Calculated properties

Crystal, Symmetry, Case, Functional, Result, expt.
Ag3Pb2Cl7, Cmc21, -, r²SCAN+rVV10, volume per atom 24.4 A^3/atom, -
BiVO4, Pbcn, -, DFT-r2SCAN, net magnetic moment μ 0.00 μ_B/atom, -
KPd6Se2, P4/mmm, start: r²SCAN, G₀W₀@r²SCAN, G_0W_0(r²SCAN) QP spectral weight Z at the Fermi energy 0.64; G0W0/r2SCAN relative band narrowing at E_F 13 %; r2SCAN+G0W0 occupied QP bandwidth 6.97 eV, -
Ba5SiI4, I4/m, -, DFT-r2SCAN, E_form -1.44 eV/atom, -
In6Se7, P21/m, -, HSEsol, E_form -0.59 eV/atom, -
alpha-GaN, -, -, DFT-HSE06, "a-axis lattice thermal conductivity at room temperature (BTE, HSE06) 237.08 W m-1 K-1; b-axis lattice thermal conductivity at room temperature (HSE06, phonon BTE) 237.08 W m-1 K-1; HSE06 lattice thermal conductivity κ_lat in the c direction at room temperature from the phonon Boltzmann equation 231.88 W m-1 K-1; thermal-conductivity-weighted median phonon mean free path at room temperature from HSE06 BTE calculations 352.6 nm; average isotopically pure lattice thermal conductivity at room temperature (BTE, HSE06) 319.98 W m-1 K-1; relative contribution of four-phonon processes to the scattering of heat-carrying modes at room temperature, from the Boltzmann transport equation with HSE06 5.5 %", "thermal conductivity 2 W/(cm K), or 200 W/(m K) (single crystal, 1e+18 carriers per cm³, in the basal plane, 298 K, n-type, laser flash), thermal conductivity 200 W/(m K) (along c)"
pyrochlore Sc2Ge2O7, -, -, PBE0, net magnetic moment μ 0.00 μ_B/atom, -
CuFeV4O12, C2, -, r²SCAN+U, volume per atom 13.4 A^3/atom, -
LaCuOSe, P4/nmm, -, DFT-r2SCAN, net magnetic moment μ 0.00 μ_B/atom, -
Ge2Se3, P21/c, -, optB86b-vdW, calculated E_g 0.78 eV, Ge2Se3 (amorphous): optical gap 1.8 eV
Ca5VO6, C2/m, -, DFT-r2SCAN, shear modulus 86 GPa; modulus of elasticity 211 GPa, -
AgZn2InSe4, Pmn21, -, r²SCAN+rVV10, E_form -0.65 eV/atom, -